| Formula | Symmetry | Method | Density [g/cm³] | Energy above competing phases [meV/atom] | Cohesive energy [eV/atom] | States at Fermi level [per eV per atom] |
|---|---|---|---|---|---|---|
| ThCr2Si2-type Co2Si2Sr | I4/mmm, No. 139 | DFT (r2SCAN) | 5.26 | -10 | 4.57 | 0.32 |